Computed values

At the PET-MAD-S 1.6 (machine-learned potential) level, a V_Mo⁰ center in ordered W0.5Mo0.5STe (P-6m2, #187) (24-atom host supercell, chemical potentials taken from the elemental phases) (remark: doubtful: it includes the strain energy of another functional's geometry) shows an E_f of 2.4 eV.

According to GGA-PBE, a Sb_Ga⁰ center in ordered Ga0.5Al0.5P0.5Sb0.5 (Pmm2, #25) (32-atom host supercell, chemical potentials taken from the elemental phases) (remark: doubtful: it includes the strain energy of another functional's geometry) has an E_f of 1.9 eV.

According to GGA-PBEsol, a neutral O vacancy (4-fold site) in Hf3TiO8 (I-42m) (24-atom cell, from the pure elements) has an E_f of 5.8 eV.

According to r²SCAN, a V_W⁰ center in Nb2WCN2 (Amm2, #38) (30-atom host supercell, chemical potentials taken from the elemental phases) (remark: doubtful: it includes the strain energy of another functional's geometry) has an E_f of 1.7 eV.

At the MACE-MPA-0 (machine-learned potential) level, a neutral Zn vacancy in Zn2SSe (P-4m2) (32-atom cell, from the pure elements) shows an E_f of 2.7 eV.

At the SevenNet-0 (machine-learned potential) level, a V_Ga⁰ center in CuPt-ordered In0.5Ga0.5Sb (28-atom host supercell, chemical potentials taken from the elemental phases) shows an E_f of 1.2 eV.

At the GGA-PBE level, a V_O⁰ center (site 1 of 6) in ordered In0.5Ga1.5O3 (Cm, #8) (30-atom host supercell, chemical potentials taken from the elemental phases) shows an E_f of 4.0 eV.

At the GGA-PBEsol level, a neutral Zr vacancy in reidite (ZrSiO4) (I41/a) (24-atom cell, from the pure elements) (remark: doubtful: it includes the strain energy of another functional's geometry) shows an E_f of 16.9 eV.

At the MACE-MPA-0 (machine-learned potential) level, a V_Li⁰ center in LiYGa4 (P-6m2, #187) (36-atom host supercell, chemical potentials taken from the elemental phases) shows an E_f of 1.1 eV.

According to optB88-vdW, a V_Ti⁰ center in Cu4TiP2As2 (P4/mmm, #123) (36-atom host supercell, chemical potentials taken from the elemental phases) (remark: doubtful: it includes the strain energy of another functional's geometry) has an E_f of 2.8 eV.

According to GGA-PBE, a V_Al⁰ center in Y3AlN4 (P-43m, #215) (32-atom host supercell, chemical potentials taken from the elemental phases) (remark: doubtful: it includes the strain energy of another functional's geometry) has an E_f of 6.4 eV.

According to r²SCAN, a Cu_i⁰ center in CaCu5 (P6/mmm, #191) (copper-rich, 36 atoms/cell) (remark: doubtful: it includes the strain energy of another functional's geometry) has an E_f of 1.1 eV.

According to DFT-LDA, a S_i⁰ center in ordered W0.5Mo0.5SSe (P-6m2, #187) (24-atom host supercell, chemical potentials taken from the elemental phases) (remark: doubtful: it includes the strain energy of another functional's geometry) has an E_f of 2.5 eV.

According to GGA-PBEsol, a V_Sn⁰ center (next to 6 Te) in Sn2GeSeTe2 (P3m1, #156) (24-atom host supercell, chemical potentials taken from the elemental phases) (remark: doubtful) has an E_f of 0.8 eV.

According to PET-MAD-S 1.6 (machine-learned potential), a V_Si⁰ center (8-fold site) in Ba3Si4 (P42/mnm, #136) (barium-rich, 28 atoms/cell) has an E_f of 0.2 eV.

According to SevenNet-0 (machine-learned potential), a neutral H interstitial in Nb (Im-3m) (32-atom cell, from the pure elements) has an E_f of -0.2 eV.